A complex of a substitutional Mg impurity at the Si site and a substitutional O impurity at the N site (MgSi–ON) in beta-silicon nitride [P63/m, hexagonal] (charge +1, spin 1, on the N site with 3 Si at a mean 1.74 Å, about C1 symmetry, nucleus: O with 2 Si at 1.68 to 1.71 Å and 1 Mg at 1.94 Å, part of the defect, 3.24 Å from the atom with the most spin) was studied in r2SCAN on HSE06 geometries, where its quadrupolar coupling constant χ of oxygen-17 equals -5.17 MHz and its ∫(ρ↑ − ρ↓) dV over the atom's Voronoi cell equals 0.001 electrons.
The removal of one surface atom as RhO2(g) on Rh(100) slab, initially bare, with O surface coverage of 20.9 atoms per square nanometre (lateral cell area of 1.15 nm²) was studied in RPBE//r2SCAN+rVV10 (remark: not checked against measurements; a rebuilt layer, which a real surface needn't reach; an upper bound; its electronic state is in doubt; r2SCAN+rVV10's magnetism here may be an artefact; this coverage is unstable against its neighbours, or a lower structure was missed), where its lowest removal energy found among the sites, with any ligands supplied by the surface equals 4.10 eV.